First-principles data

Compound & System & Method & Remark & Minimum Si-Cu distance [Å] & Minimum Si-Al distance [Å] & Bader-analysis charge state of the silicon solute (negative = electrons gained) [e] & Expansion normal to the boundary relative to the clean boundary [Å] \\
\hline
Si substituting for Al at the Σ5 (310)[001] symmetric tilt grain boundary in θ-CuAl2 & 1.1 solute atoms/nm² & DFT-r2SCAN & may include another fault beside the boundary & 2.45 & 2.54 & -1.42 & -0.02 \\